* neutral As atom interacting with a neutral Y atom in vacuum, lowest state found, E(AB) − E(A) − E(B): scalar-relativistic r2SCAN (remark: not checked against measurements) energy relative to the separated atoms at R = 2.2 Å -2.520 eV
* an isolated pair of neutral Mo and Pt atoms, lowest electronic state found, relative to the separate atoms: scalar-relativistic r2SCAN (remark: not checked against measurements; lacks spin-orbit coupling, which matters here) energy relative to the separated atoms at R = 1.1 Å 149.3 eV, energy relative to the separated atoms at R = 1.2 Å 91.44 eV, energy relative to the separated atoms at R = 1.3 Å 55.65 eV, energy relative to the separated atoms at R = 1.4 Å 33.21 eV, energy relative to the separated atoms at R = 1.5 Å 19.15 eV, energy relative to the separated atoms at R = 1.6 Å 10.44 eV
* neutral Ar atom interacting with a neutral Pb atom in vacuum, lowest state found, E(AB) − E(A) − E(B): scalar-relativistic LDA (remark: not checked against measurements; lacks spin-orbit coupling, which matters here) energy relative to the separated atoms at R = 2.8 Å -0.148 eV, energy relative to the separated atoms at R = 3 Å -0.184 eV
* neutral Se atom interacting with a neutral Br atom in vacuum, lowest state found, E(AB) − E(A) − E(B): scalar-relativistic MP2 (remark: not checked against measurements) energy relative to the separated atoms at R = 2 Å -1.623 eV, energy relative to the separated atoms at R = 2.2 Å -2.348 eV